Compound & Symmetry & Case & Functional & Remark & Result \\
\hline
Sn2Ge5Si & Pm & +1.5% uniaxial strain along [100] & PBE+D3(BJ) & - & ΔE vs. the undeformed cell 1.558 meV atom⁻¹; uniaxial stress (+ tensile, − compressive) 1.264 GPa \\
Zr3TiN2 & Pm & +1.2% biaxial strain in the (010) plane & PET-MAD-S 1.6 (machine-learned potential) & - & ΔE vs. the undeformed cell 4.353 meV atom⁻¹; average in-plane normal stress (+ tensile, − compressive) 3.776 GPa \\
B2 LaMg & Pm-3m, no. 221 & (110) biaxial strain, ε = +0.5% & PET-OMAD-S (machine-learned potential) & - & ΔE vs. the undeformed cell 0.263 meV atom⁻¹; average in-plane normal stress (+ tensile, − compressive) 0.307 GPa \\
GaAl5As6 & Pmm2 & -1.5% biaxial strain in the (001) plane & PET-OMat-S+D3(BJ) (machine-learned potential) & - & ΔE vs. the undeformed cell 3.498 meV atom⁻¹; average in-plane normal stress (+ tensile, − compressive) -1.661 GPa \\
cubic SrTiO3 & Pm-3m & +2% biaxial strain in the (001) plane, other dimensions held & PBE & - & ΔE vs. the undeformed cell 11.15 meV atom⁻¹; average in-plane normal stress (+ tensile, − compressive) 7.276 GPa \\
In6P3As2Sb & P3m1, no. 156 & (0001) biaxial strain, ε = -1.5% & MACE-MPA-0+D3(BJ) (machine-learned potential) & - & ΔE vs. the undeformed cell 4.434 meV atom⁻¹; average in-plane normal stress (+ tensile, − compressive) -1.704 GPa \\
ordered ZnS0.4Te0.6 & R3m, no. 160 & under uniaxial strain of -1.5% in the [1-100] direction & PET-OMAD-S (machine-learned potential) & - & ΔE vs. the undeformed cell 1.192 meV atom⁻¹; uniaxial stress (+ tensile, − compressive) -1.054 GPa \\
CuRu2P2I2 & F-43m, no. 216 & under uniaxial strain of -0.5% in the [111] direction & PET-MAD-S 1.6 (machine-learned potential) & - & ΔE vs. the undeformed cell 0.037 meV atom⁻¹; uniaxial stress (+ tensile, − compressive) -0.371 GPa \\
boron nitride & F-43m, no. 216 & (001) biaxial strain, ε = +2% & PBE & - & ΔE vs. the undeformed cell 12.32 meV atom⁻¹; average in-plane normal stress (+ tensile, − compressive) 16.27 GPa \\
GeSb2SeTe3 & - & isolated sheet, +3.6% in-plane uniaxial strain perpendicular to the shortest lattice vector & MACE-MPA-0 (machine-learned potential) & - & ΔE vs. the undeformed cell 4.599 meV atom⁻¹; in-plane uniaxial stress (+ tensile, − compressive) 1.835 N/m \\
KNaNiF4 & Fmm2, no. 42 & (110) biaxial strain, ε = +1% & PET-OMat-S+D3(BJ) (machine-learned potential) & - & ΔE vs. the undeformed cell 0.830 meV atom⁻¹; average in-plane normal stress (+ tensile, − compressive) 0.909 GPa \\
ordered Mg0.4Zn0.6O & I-4m2, no. 119 & +1.5% [001] uniaxial strain, lateral dimensions fixed & PBEsol & - & ΔE vs. the undeformed cell 1.150 meV atom⁻¹; uniaxial stress (+ tensile, − compressive) 2.321 GPa \\
Ga2TeSe & R3m & -0.5% biaxial strain in the (0001) plane & PBE+D3(BJ) & - & ΔE vs. the undeformed cell 0.470 meV atom⁻¹; average in-plane normal stress (+ tensile, − compressive) -0.470 GPa \\
zinc-blende ZnTe & - & (001) biaxial strain, ε = +1% & PET-OMat-S (machine-learned potential) & - & ΔE vs. the undeformed cell 0.847 meV atom⁻¹; average in-plane normal stress (+ tensile, − compressive) 0.460 GPa \\
CuAu-I Ga0.5Al0.5As & - & under uniaxial strain of +1% in the [001] direction & LDA & - & ΔE vs. the undeformed cell 0.523 meV atom⁻¹; uniaxial stress (+ tensile, − compressive) 0.796 GPa \\
Co2NiSi6 & P-3m1, no. 164 & (11-20) biaxial strain, ε = +2.4% & MACE-MPA-0 (machine-learned potential) & - & ΔE vs. the undeformed cell 13.46 meV atom⁻¹; average in-plane normal stress (+ tensile, − compressive) 6.408 GPa \\
ordered Sc0.5In0.5N & P4/mmm, no. 123 & +3% [001] uniaxial strain, lateral dimensions fixed & PBEsol & - & ΔE vs. the undeformed cell 8.765 meV atom⁻¹; uniaxial stress (+ tensile, − compressive) 7.762 GPa \\
W3MoSe7Te & P3m1, no. 156 & +3% [1-100] uniaxial strain, lateral dimensions fixed & rev-vdW-DF2 & - & ΔE vs. the undeformed cell 9.371 meV atom⁻¹; uniaxial stress (+ tensile, − compressive) 4.859 GPa \\
orthorhombic perovskite lanthanum scandate & - & under uniaxial strain of +3% in the [001] direction & PBEsol & - & ΔE vs. the undeformed cell 7.751 meV atom⁻¹; uniaxial stress (+ tensile, − compressive) 6.520 GPa \\
zinc-blende CdTe & F-43m & +1% uniaxial strain along [111], other dimensions held & PBEsol & - & ΔE vs. the undeformed cell 0.550 meV atom⁻¹; uniaxial stress (+ tensile, − compressive) 0.674 GPa \\
ordered GeSe0.5Te0.5 & Cm, no. 8 & (010) biaxial strain, ε = +1% & SevenNet-l3i5 (machine-learned potential) & - & ΔE vs. the undeformed cell 0.895 meV atom⁻¹; average in-plane normal stress (+ tensile, − compressive) 0.541 GPa \\
ordered InTe0.5Se0.5 & - & isolated sheet, +1% in-plane uniaxial strain perpendicular to the shortest lattice vector & PBEsol & - & ΔE vs. the undeformed cell 0.519 meV atom⁻¹; in-plane uniaxial stress (+ tensile, − compressive) 0.450 N/m \\
HfSiS & P4/nmm, no. 129 & (001) biaxial strain, ε = +2% & PBE & - & ΔE vs. the undeformed cell 11.42 meV atom⁻¹; average in-plane normal stress (+ tensile, − compressive) 5.323 GPa \\
silver zinc tin sulfide & I-42m, no. 121 & (100) biaxial strain, ε = +0.8% & PET-OMAD-S (machine-learned potential) & - & ΔE vs. the undeformed cell 0.491 meV atom⁻¹; average in-plane normal stress (+ tensile, − compressive) 0.431 GPa \\
SiGe & Cm & -1.2% uniaxial strain along [010] & CHGNet 0.3.0 (machine-learned potential) & - & ΔE vs. the undeformed cell 0.483 meV atom⁻¹; uniaxial stress (+ tensile, − compressive) -0.545 GPa \\
ordered Al0.5In1.5O3 & R3, no. 146 & (0001) biaxial strain, ε = -0.8% & PET-OMat-S (machine-learned potential) & - & ΔE vs. the undeformed cell 1.757 meV atom⁻¹; average in-plane normal stress (+ tensile, − compressive) -2.902 GPa \\
Hg5SSe4 & R3m & +2% uniaxial strain along [0001] & PBEsol & - & ΔE vs. the undeformed cell 2.108 meV atom⁻¹; uniaxial stress (+ tensile, − compressive) 1.228 GPa \\
RbLaAu4O8 & I-4, no. 82 & (001) biaxial strain, ε = -2.4% & MACE-MPA-0 (machine-learned potential) & - & ΔE vs. the undeformed cell 7.459 meV atom⁻¹; average in-plane normal stress (+ tensile, − compressive) -3.394 GPa \\
CdZnMn4O8 & F222, no. 22 & (001) biaxial strain, ε = -1.5% & MACE-MPA-0 (machine-learned potential) & doubtful & ΔE vs. the undeformed cell 3.165 meV atom⁻¹; average in-plane normal stress (+ tensile, − compressive) -2.820 GPa \\
Sc2GaAlO6 & Cm & -2% uniaxial strain along [010] & PBEsol & - & ΔE vs. the undeformed cell 4.025 meV atom⁻¹; uniaxial stress (+ tensile, − compressive) -5.992 GPa \\
lautite (CuAsS) & Pnma, no. 62 & (010) biaxial strain, ε = +1% & r²SCAN & - & ΔE vs. the undeformed cell 1.575 meV atom⁻¹; average in-plane normal stress (+ tensile, − compressive) 1.444 GPa \\
Nb3Au & Pm-3n & -3% uniaxial strain along [111], other dimensions held & PBEsol & - & ΔE vs. the undeformed cell 14.53 meV atom⁻¹; uniaxial stress (+ tensile, − compressive) -8.801 GPa \\